Simulation summary

PBE+D2 predicts that TiO2 (titanium(IV) oxide) (space group P3221, #154) (under biaxial strain of -0.8% in the (0001) plane) has a theoretical smallest direct gap of 3.515 eV. Experimentally, unstrained TiO2 (anatase, I41/amd) has a smallest direct gap of 3.5 eV. revPBE predicts that ordered Ge0.5Si0.5O2 (space group Cc, #9) (under biaxial strain of -0.8% in the (001) plane) has an energy relative to the unstrained cell of 0.489 meV/atom and a mean in-plane stress, positive in tension of -0.614 GPa. PBE+D3(BJ) gives Se (elemental selenium) (space group P3121, #152) (under biaxial strain of +1.5% in the (0001) plane) a lattice constant a of 4.127 Å, a lattice constant c of 5.090 Å, a density of 5.240 g/cm³, a mean distance to the nearest neighbour of 2.434 Å, a shortest distance from Se to its first shell of neighbours of 2.434 Å and a longest distance from Se to its first shell of neighbours of 2.434 Å. Measurements on unstrained Se (metallic, P3121) find a density of 4.79 g/cm³ (298 K). Measurements on unstrained Se (metallic, hexagonal A8, P3121) find a = 4.364, c = 4.959 Å (298 K). WC predicts that Ti3Co3Ge2Si (space group P-6, #174) (under biaxial strain of +2% in the (0001) plane) has a density of states within about 0.2 eV of the Fermi level of 0.922 states/eV per atom. optB88-vdW predicts that VWGe2Si2 (space group P4/mmm) (+2% biaxial strain in the (001) plane, other dimensions held) has a density of states within about 0.2 eV of the Fermi level of 0.383 states/eV per atom, an energy relative to the unstrained cell of 12.88 meV/atom and a mean in-plane stress, positive in tension of 6.754 GPa. PBE+D3(BJ) predicts that a 2D sheet of Ge (germanium) has a work function of 4.7 eV. GGA-PBEsol predicts that Ca5As3H (space group P63/mcm, #193) (under biaxial strain of +2% in the (0001) plane) has a volume of 23 Å³ per atom. PET-OMat-S (machine-learned potential) predicts that CuCoSe2 (space group P3m1, #156) (remark: not the ground state) has a bulk modulus of 57 GPa.